Calculated properties

Q: What does r²SCAN give for orthorhombic Zr<sub>2</sub>VO<sub>5</sub>(PO<sub>4</sub>) (Aem2)?
A: The magnetic moment is 0.00 μB/atom.

Task: estimate the r²SCAN result for Mg2CdMoO6 (No. 146).
Answer: magnetic moment 0.00 μB/atom

Q: What does r2SCAN+rVV10 give for hexagonal Zr<sub>5</sub>Sb<sub>3</sub>I (P6<sub>3</sub>/mcm)?
A: The magnetic moment is 0.00 μB/atom.

Task: estimate the r2SCAN+rVV10 result for Lu3Sn2Ge3 (Cmcm).
Answer: magnetic moment 0.00 μB/atom

Q: What does r²SCAN give for trigonal Li<sub>2</sub>HfP<sub>2</sub> (P-3m1)?
A: The magnetic moment is 0.00 μB/atom.

Task: estimate the HSE06+D3 result for orthorhombic PdGeS<sub>3</sub> (Pmma).
Answer: magnetic moment 0.00 μB/atom

Task: estimate the HSE result for monoclinic Hg<sub>2</sub>Te<sub>3</sub>O<sub>8</sub> (C2/c).
Answer: magnetic moment 0.00 μB/atom

Task: estimate the r²SCAN result for Ac3MgAlS7 (P63).
Answer: magnetic moment 0.00 μB/atom

Q: What does r²SCAN give for tetragonal Ba<sub>5</sub>Sn<sub>3</sub> (I4/mcm)?
A: The magnetic moment is 0.00 μB/atom.

Task: estimate the r²SCAN result for hexagonal ScRh<sub>3</sub>B<sub>2</sub> (P6/mmm).
Answer: magnetic moment 0.00 μB/atom

Q: What does r²SCAN give for tetragonal ScAgH (P4/nmm)?
A: The magnetic moment is 0.00 μB/atom.

Q: What does r²SCAN give for cubic Ti<sub>4</sub>As<sub>3</sub> (I-43d)?
A: The magnetic moment is 0.00 μB/atom.